{"compound": "Hf3Ga", "space_group": "Pm-3n", "method": "LDA", "near-Fermi-level density of states (DOS, window half-width ≈ 0.2 eV) [states/eV per atom]": 0.868}
{"compound": "Ga₄N₃As", "space_group": "#156", "method": "r2SCAN+SOC", "near-Fermi-level density of states (DOS, window half-width ≈ 0.2 eV) [states/eV per atom]": 0.086}
{"compound": "L12 CdPt₃", "method": "HSE06", "remark": "doubtful", "near-Fermi-level density of states (DOS, window half-width ≈ 0.2 eV) [states/eV per atom]": 0.776, "mean Fermi speed [10⁵ m/s]": 4.990}
{"compound": "intermetallic PdAuIn₂", "space_group": "#164", "system": "-3% biaxial strain parallel to (0001)", "method": "r2SCAN-L", "near-Fermi-level density of states (DOS, window half-width ≈ 0.2 eV) [states/eV per atom]": 0.503, "mean Fermi speed [10⁵ m/s]": 7.979, "energy relative to the unstrained structure [meV per atom]": 10.95, "⟨σ_∥⟩ (tension positive) [GPa]": -2.102}
{"compound": "intermetallic W₂IrNi", "space_group": "#25", "system": "uniaxial [100] strain of +3%", "method": "HSE12s", "near-Fermi-level density of states (DOS, window half-width ≈ 0.2 eV) [states/eV per atom]": 0.498, "mean Fermi speed [10⁵ m/s]": 5.200, "axial stress under uniaxial loading (tensile positive) [GPa]": 12.67}
{"compound": "Sc6Ga2O", "space_group": "Fm-3m", "method": "rSCAN", "near-Fermi-level density of states (DOS, window half-width ≈ 0.2 eV) [states/eV per atom]": 1.032}
{"compound": "yttrium zirconium titanium phosphide YZrTi₂P₂", "space_group": "#107", "system": "using the ScZrTi₂P₂ cell parameters", "method": "r²SCAN", "near-Fermi-level density of states (DOS, window half-width ≈ 0.2 eV) [states/eV per atom]": 0.697}
{"compound": "intermetallic Pd₂Cd₅Cu", "space_group": "#65", "method": "PBEsol", "near-Fermi-level density of states (DOS, window half-width ≈ 0.2 eV) [states/eV per atom]": 0.312}
{"compound": "zinc indium germanide Zn₅InGe", "space_group": "#123", "system": "using the Au₅InGe cell parameters", "method": "HSE06", "remark": "doubtful", "near-Fermi-level density of states (DOS, window half-width ≈ 0.2 eV) [states/eV per atom]": 0.299}
{"compound": "YLaSbC₂", "space_group": "#107", "system": "using the LaYSbO₂ cell parameters", "method": "r²SCAN", "near-Fermi-level density of states (DOS, window half-width ≈ 0.2 eV) [states/eV per atom]": 0.895, "isotropically averaged Drude plasma energy [eV]": 3.989, "in-plane Drude plasma frequency [eV]": 4.299, "c-axis Drude plasma frequency [eV]": 3.280, "product of resistivity and electron mean free path, averaged over directions [10⁻¹⁶ Ω m²]": 11.45, "ρλ figure of merit for basal-plane transport [10⁻¹⁶ Ω m²]": 10.15}
{"compound": "intermetallic TiAgAl₂", "space_group": "#187", "method": "WC", "near-Fermi-level density of states (DOS, window half-width ≈ 0.2 eV) [states/eV per atom]": 0.460, "mean Fermi speed [10⁵ m/s]": 3.903}
{"compound": "Ti₄PAsBi₂", "space_group": "#10", "method": "HSE06", "near-Fermi-level density of states (DOS, window half-width ≈ 0.2 eV) [states/eV per atom]": 0.439}
{"compound": "intermetallic Sr₄CoAu", "space_group": "#123", "method": "r²SCAN", "near-Fermi-level density of states (DOS, window half-width ≈ 0.2 eV) [states/eV per atom]": 0.773, "spin polarisation of the electronic states near the Fermi level [%]": -20.82, "maximum spin magnetic moment on a single atom [μ_B]": 1.826}
{"compound": "TiN (titanium nitride)", "space_group": "#194", "system": "initial symmetry P63/mmc", "experimental value": "TiN (Fm-3m): plasma energy = 7 eV", "method": "PBEsol", "near-Fermi-level density of states (DOS, window half-width ≈ 0.2 eV) [states/eV per atom]": 0.489, "mean Fermi speed [10⁵ m/s]": 4.850, "isotropically averaged Drude plasma energy [eV]": 5.637, "in-plane Drude plasma frequency [eV]": 5.253, "c-axis Drude plasma frequency [eV]": 6.338, "product of resistivity and electron mean free path, averaged over directions [10⁻¹⁶ Ω m²]": 8.487}
{"compound": "rock-salt zirconium nitride", "space_group": "#225", "method": "rVV10", "near-Fermi-level density of states (DOS, window half-width ≈ 0.2 eV) [states/eV per atom]": 0.349, "mean Fermi speed [10⁵ m/s]": 9.806}
{"compound": "intermetallic Hf₃Fe₂Ni", "space_group": "#123", "system": "uniaxial [100] strain of +1%", "method": "WC", "near-Fermi-level density of states (DOS, window half-width ≈ 0.2 eV) [states/eV per atom]": 0.811, "energy relative to the unstrained structure [meV per atom]": 1.182, "axial stress under uniaxial loading (tensile positive) [GPa]": 2.053}
{"compound": "MgRuGe2O6", "space_group": "C2/m", "system": "on the lattice of MgRuPb2O6", "method": "PBEsol", "near-Fermi-level density of states (DOS, window half-width ≈ 0.2 eV) [states/eV per atom]": 0.426, "spin polarisation of the electronic states near the Fermi level [%]": 20.69, "maximum spin magnetic moment on a single atom [μ_B]": 0.349}
{"compound": "Al₅N₂P₂As", "space_group": "#160", "method": "LDA", "near-Fermi-level density of states (DOS, window half-width ≈ 0.2 eV) [states/eV per atom]": 0.073}
{"compound": "intermetallic Cr₅Pb", "space_group": "#65", "method": "r²SCAN", "remark": "doubtful: it relaxed to a cell whose proportions differ from the given one's by over 8%", "near-Fermi-level density of states (DOS, window half-width ≈ 0.2 eV) [states/eV per atom]": 0.542, "spin polarisation of the electronic states near the Fermi level [%]": -4.00, "G_VRH [GPa]": 48.65, "Hill-averaged Young's modulus [GPa]": 120.2, "maximum spin magnetic moment on a single atom [μ_B]": 3.458, "Poisson's ratio (Hill)": 0.236}
{"compound": "CGe₃", "space_group": "#115", "method": "LAK", "near-Fermi-level density of states (DOS, window half-width ≈ 0.2 eV) [states/eV per atom]": 0.044}
{"compound": "Sc4CS2", "space_group": "Cmmm", "method": "PBEsol", "near-Fermi-level density of states (DOS, window half-width ≈ 0.2 eV) [states/eV per atom]": 0.562, "G_VRH [GPa]": 63.92, "Hill-averaged Young's modulus [GPa]": 155.6, "Poisson's ratio (Hill)": 0.217, "v_L (polycrystal) [km/s]": 7.214, "polycrystalline transverse sound velocity [km/s]": 4.338}
{"compound": "silver gold oxide AgAuO₂", "space_group": "#63", "method": "AM05", "near-Fermi-level density of states (DOS, window half-width ≈ 0.2 eV) [states/eV per atom]": 0.062}
{"compound": "gold germanide Au₅Ge", "space_group": "#12", "method": "WC", "near-Fermi-level density of states (DOS, window half-width ≈ 0.2 eV) [states/eV per atom]": 0.334}
{"compound": "Sn₄Si₃C", "space_group": "#156", "system": "+1.5% biaxial strain parallel to (0001)", "method": "LDA", "near-Fermi-level density of states (DOS, window half-width ≈ 0.2 eV) [states/eV per atom]": 0.141}